Cd3Ni3Sb4O16 in #14
functional: r2SCAN+U
remark: the magnetic order is undecided
net magnetic moment: 0.1 μB per atom